First-principles data

[LAK on r²SCAN+rVV10 geometries] Re-doped 2H-MoS₂ (P63/mmc) with 2% of Mo sites substituted (3.7×10²⁰ cm⁻³), periodically doped bulk layered solid, neutral dopants, cell held at the pristine r2SCAN+rVV10 size and shape, no spin-orbit interaction (remark: not checked against measurements; its carriers are neither clearly free nor bound): v_doped/v_undoped (conduction band velocity, supercell folding corrected, at the filling level for one electron per dopant) = 0.96, retained spectral weight (unfolded conduction band, at the level for 1 electron/dopant) = 89 %, site-projected CB weight on Re (at the filling level for 1 electron/dopant) = 5.5 %, CB weight on replaced host atom (undoped, at E_F for n = N_dopant) = 1.4 %
[TASK on r²SCAN+rVV10 geometries] short-circuited Ta(110)/Hf₀.₅Zr₀.₅O₂(001)/Ta(110) capacitor with a polar Pca2_1 film, 8 cation layers thick, ordered alloy, bcc Ta strained to match the film, abrupt interfaces, single domain, polarization referenced to cubic fluorite (remark: the same calculation in r2SCAN+rVV10 missed its lab check; includes any change in the interface's bonding): change in the interfacial barrier E_C − E_F on ferroelectric switching (P away from minus toward the electrode) = -0.63 eV
[r2SCAN meta-GGA] CuAu-I ordered InGaAs2 [P-4m2], As on Ga's site, net spin 0 μB at charge +2 and 1 μB at charge +1 (remark: this method missed its lab check): (2+/+) charge transition level above the VBM = 0.01 eV, (2+/+) charge transition level below the CBM = 0.29 eV
[DFT (PBEsol)] diffusion of the interstitial C along the (011) twin boundary in MnP-type NiSi (remark: not checked against measurements): defect segregation energy with respect to bulk NiSi (negative = bound) = -0.65 eV
[r²SCAN with half a core hole] amorphous Ga-Zn oxide (Ga:Zn = 2:1), O atom (neighbours Ga at 1.83 Å (which has 4 O), Ga at 1.87 Å (5 O), Zn at 1.98 Å (4 O)), defect-free, quenched sample 3, 1 eV broadening, energy scale calibrated to ZnO's measured peak (remark: such values missed their lab check; a learned potential made the glass): oxygen K-edge XAS onset (0.25 Mb cross-section threshold) = 532.89 eV, intensity-weighted mean energy of the O K-edge absorption (528–548 eV) = 539.22 eV, O K-edge XANES peak energy (peak 1 of 3) = 535.0 eV, O K-edge XAS peak position (peak 2 of 3) = 538.1 eV, O K-edge absorption peak energy (3rd of 3 peaks) = 544.9 eV
[PBEsol + defect scattering theory] Cu-Al compound CuAl [C2/m], N substituting for Cu in an off-center position, Cu site, Wyckoff position 4i, nearest neighbor Al at 2.38 Å, β = 125° (remark: not checked against measurements; another form may be the real one; another form has nearly the same energy): Tr(Δρ_0)/(3c) (c → 0) = 19.4 μΩ cm per at.%
[r²SCAN on r²SCAN+rVV10 geometries] hydroxylated monoclinic ZrO₂(001) surface (7.5 bridging OH/nm²), surface O atom (bonded to 2 Zr, and to Hf of the adsorbate; 0.3 Å below the adsorbate-free surface's top heavy atom) beside the adsorbed product of the step O-Hf(C5H5)(NMe2)2* + H2O → O-Hf(C5H5)(NMe2)(OH)* + HNMe2 (earlier: HfCp(NMe2)3 binds at O-H and loses NMe2 as HNMe2), adsorbate coverage of 0.93 per nm² (remark: the product may have lower forms): O Bader charge (ground state) = -1.30 e, final-state Bader charge of O, including the core-hole charge = -0.80 e
[HISS] Al-for-Ge substitution at the (Ge2O)≡Ge• dangling-bond site near GeO₂ on Ge(001), 0.8 Å from interface 1 on the Ge side (remark: one site in one model; one charge is only metastable; the defect moves or rebonds away from this site; a nearby site is lower; a lower state of another sort isn't counted; the same calculation in HSE06 missed its lab check): E_t − E_v (0/-1), Ge = -0.02 eV